First-principles data

LDA on r2SCAN+rVV10 geometries run on substrate-free Hf0.5Zr0.5O2 film with a thickness of 12 cation layers, cut parallel to the (011) plane of the polar Pca21 crystal, polar axis along c, alternating Hf and Zr planes, clean surfaces labeled by the as-cut polarization (remark: not checked against measurements; the film left that phase as it relaxed, and what it became depends on the search) finished: surface excess energy per unit area relative to the parent crystal, averaged over both sides = 1.657 J m⁻², E_rel (reference: bulk monoclinic P21/c) = 366.3 meV per cation, vacuum level of the positively polarized surface relative to the negatively polarized surface = 0.00 eV
PBEsol on r2SCAN+rVV10 geometries run on freestanding (111)-oriented film of cubic ZrO2 (P-43m, 5 cation layers thick), 1 HF adsorbed on each surface per 45 Å² cell (remark: not checked against measurements; the film left that phase as it relaxed, and what it became depends on the search) finished: surface excess energy per unit area relative to the parent crystal and gaseous HF at 0 K, averaged over both sides = 0.335 J m⁻², formation energy relative to monoclinic P21/c bulk and gas-phase HF at 0 K = 194.4 meV per cation
LDA on r2SCAN+rVV10 geometries run on substrate-free HfO2 film with a thickness of 6 cation layers, cut parallel to the (001) plane of the polar Pca21 crystal, polar axis [001], 2 HCl added to each side of the 26 Å² surface cell, positive and negative refer to the as-cut polarization (remark: not checked against measurements; the film left that phase as it relaxed, and what it became depends on the search) finished: surface excess energy per unit area relative to the parent crystal and gaseous HCl at 0 K, averaged over both sides = -0.455 J m⁻², formation energy relative to monoclinic P21/c bulk and gas-phase HCl at 0 K = -75.5 meV per cation